First-principles data

Si diffusion along the Σ7 (321)[-111] symmetric tilt grain boundary in bcc W; r²SCAN (remark: this method missed its lab check); activation energy for migration of the Si–vacancy pair on W sites along [-111]: 2.04 eV; activation energy for migration of the Si–vacancy pair on W sites along [1-45]: 3.11 eV; activation energy for migration of the Si interstitial or interstitialcy along [-111]: 0.42 eV; activation energy for migration of the Si interstitial or interstitialcy along [1-45]: 4.35 eV